| Compound | Symmetry | Method | Electronic density of states near the Fermi level (within about 0.4 eV) [states/eV per atom] |
|---|---|---|---|
| Ti6Nb3FeRu2 | Cmmm | HSE06 | 0.590 |